Calculated properties

r2SCAN meta-GGA run on Ag6 Ba2 In1 [P-3m1, No. 164] finished: computed energy band gap = 0.00 eV